DFT results

When electron-impact dissociative attachment of RuOF3 gas forming RuOF2 and F⁻ is calculated with ωB97M-V//ωB97X-D3(BJ) (remark: not checked against measurements), the thermodynamic energy threshold E_thr at 0 K is -0.41 eV.
We ran rev-vdW-DF2 on r2SCAN+rVV10 geometries on Pd adatom on free-standing 1H-MoSe2 monolayer with a MoSe_6 vacancy, one Mo removed with all six nearest Se (remark: not checked against measurements; the empty opening is metastable; leaving the opening costs more) and found that its barrier to cross the sheet from its landing position is 0.65 eV.
When pseudomorphic tantalum on palladium (100) is calculated with r2SCAN+rVV10 (remark: this method missed its lab check on wetting; the slab's magnetism may be an artefact), the film growth energy per atom for ML 1 with unstrained bulk metal as the reference (negative sign = wetting) is 0.27 eV, the energy cost per atom of growing monolayer 2 from strain-free bulk metal is -0.37 eV, the Δγ = (E_ML/sub − E_sub − N E_bulk)/A is 0.57 J/m², the binding energy per atom of the first monolayer relative to free atoms (positive = bound) is 8.04 eV and the energy per atom to bury the first monolayer beneath the top substrate layer is -1.43 eV.
We ran r2SCAN+rVV10 on one W atom on free-standing monolayer 1H-MoS2 with a 21.8° tilt boundary of pentagons and heptagons, with Mo-Mo bonds (at its deepest site) (remark: the spin state depends on the k-mesh) and found that its μ_W (Hirshfeld) is 0.01 Bohr magnetons and its total magnetic moment is 4 Bohr magnetons.
When the surface dissociation step CHNH2* + * → CHNH* + H* on Hf/N-terminated HfN(100) is calculated with harmonic transition-state theory on optB88-vdW//rev-vdW-DF2 (remark: the same calculation in rev-vdW-DF2 missed its lab check on barriers; the program warned about an electronic state), the log10 of the reverse reaction rate per site in s⁻¹ at unit coverages and 300 °C is -1.5.
When the gas-phase dissociation MoCpCl(CO) → MoCp(CO) + Cl is calculated with ωB97M-V//ωB97X-D3(BJ) (remark: not checked against measurements; a ground state's spin is unsure), the dissociation energy at 0 K is 4.53 eV.
We ran DFT (PBEsol) on vacancy-compensated Sr-doped ZrO2 in the antipolar Pbca structure, 3.12% Sr on cation sites, 1.56% V_O on O sites (lattice-matched to the polar phase's (001) plane under -2% biaxial strain, own minimum-energy orientation, cation disorder from a single Zr31SrO63 SQS) (remark: not checked against measurements) and found that its energy relative to the polar orthorhombic Pca2_1 film is -39.3 meV per formula unit.
We ran rev-vdW-DF2 on the reaction acac* → CH3C(O)CHC(CH2)O* + H* on Al-terminated θ-CuAl2(001) (acac: acetylacetonate) (remark: the surface itself rearranges) and found that its C-H bond length in the transition state (breaking bond) is 1.75 Å, its TS imaginary mode frequency with a frozen slab (absolute value) is 772 cm⁻¹, its q_Bader(ads) at the TS is -3.31 e and its ΔZPE‡ (forward) is -0.20 eV.
We ran transition-state theory with Eckart tunneling on r2SCAN-D4//ωB97X-D3(BJ) on the gas-phase ligand exchange NiCp2 + Al(CH3)3 → Ni(CH3)Cp + Al(CH3)2Cp (remark: not checked against measurements; one step's saddle wasn't found in DFT) and found that its log10 k_HPL at 100 °C (k in cm³/molecule/s) is -23.9, its log10 k_HPL at 200 °C (k in cm³/molecule/s) is -20.4, its log10 k_HPL at 300 °C (k in cm³/molecule/s) is -18.3 and its log10 k_HPL at 400 °C (k in cm³/molecule/s) is -17.2.
When an interstitial Ta atom (Ta_{i}) in FeSi-type RuSi [P213, cubic] (growth conditions chosen to minimise the dopant's formation energy, Ta chemical potential -0.8 eV referenced to the element) is calculated with r2SCAN with HSE06 band edges (remark: an unsure finite-size correction; a lower state may be missing; the defect may not keep this charge in a larger cell; not checked against measurements), the formation energy (charge -1, Fermi level at VBM) is 7.45 eV.
When the reaction Ni(iPr-dad)2* → Ni(iPr-dad)* + iPr-dad* on Al/Ni-terminated NiAl(110) (iPr-dad: 1,4-diisopropyl-1,4-diazabutadiene) is calculated with r2SCAN+rVV10//rev-vdW-DF2 (remark: this method puts whole depositions too far uphill), the reaction energy E_rxn, non-interacting separate adsorbates is -1.80 eV.
When one Ag atom on free-standing monolayer h-BN with a Stone-Wales defect (at the transition state for passing through) is calculated with r2SCAN+rVV10 (remark: the atom heals the defect), the structural deformation energy of the sheet is 4.42 eV.
We ran r2SCAN+rVV10 on CH2F2 adsorbed on Ir(111)-(2×2)-O with 0.25 ML O in fcc hollows (0.98 intact molecules per nm²) (remark: not checked against measurements) and found that its adsorption energy, negative when adsorption is favourable is -0.40 eV.
We ran HSE06 on r2SCAN geometries on an O atom (bonded to 1 Ga and 2 Zn; 3.25 Å from the defect) at an O vacancy (charge 0; the missing O was bonded to 1 In and 3 Zn; nearest metals Zn at 1.5 Å, Zn at 1.7 Å, In at 1.9 Å, Zn at 2.5 Å and Zn at 3.6 Å) in amorphous phase of In-Ga-Zn-O with 1:1:4 cation stoichiometry (remark: such values missed their lab check; a learned potential made the glass) and found that its C_Q(¹⁷O) is 5.13 MHz.
When the reactant complex of the gas-phase reaction HfCpCl3 + HOSiH2OSiH2OH → Hf(OSiH2OSiH2OH)Cl3 + CpH (singlet; path: direct proton transfer from the second OH; second reactant: a molecular model of a pair of neighbouring silanols; surface modeled: silica) is calculated with PBE0-D3(BJ)//ωB97X-D3(BJ) (remark: not checked against measurements), the ΔH_298 with respect to the isolated reactants is -82.3 kJ/mol.
When aqueous-phase [VCl(H2O)5]+ (octahedral coordination, spin quartet) is calculated with B3LYP-D4/C-PCM with no outer waters, the d(V–Cl) is 2.464 Å, the minimum V–O(H2O) bond distance is 2.167 Å and the longest V–O(H2O) bond is 2.174 Å.